First-principles data

[r2SCAN] GaSb (F4̄3m), substitutional C on the Sb site at the (111) intrinsic stacking fault, defect charge of -1: Bader charge of C at the site nearest the fault plane = -1.39 e, shortest interatomic distance from C at the site adjacent to the fault plane (closest site) = 2.069 angstrom, carbon Bader net charge away from the fault (bulk-like site) = -1.38 e, C nearest-neighbour distance far from the fault plane = 2.071 angstrom
[r²SCAN ΔSCF on r²SCAN+rVV10 geometries] clean Ru(0001), surface Ru atom (bonded to 9 Ru, and to As of the adsorbate; 0.1 Å above the adsorbate-free surface's top heavy atom) beside intact adsorbed AsH3, 0.99 nm⁻² coverage (remark: its lab check passed, but had no case like this; at best metastable, as a reacted form is lower): Ru 3d5/2 core-level binding energy relative to E_F (calibrated against one experimental peak) = 279.73 eV, Ru 3d5/2 binding energy shift relative to the substrate peak = -0.27 eV, initial-state contribution to the Ru 3d5/2 core-level shift relative to the substrate peak = -0.30 eV, Ru 3d5/2 XPS shift due to final-state effects, measured from the substrate's own peak = 0.03 eV